Calculated properties

When wurtzite InN (P63mc) is calculated with GGA-PBE, the lattice constant a is 3.583 Å and the lattice constant c is 5.791 Å. Measurements on it find a = 3.548 Å (hexagonal).
When a neutral vacancy on the Co sublattice (VCo) (site 1 of 2) in Co3NiSi8 (C2/m) (36-atom cell, from the pure elements) is calculated with PET-OMat-S (machine-learned potential), the formation energy is 2.38 eV.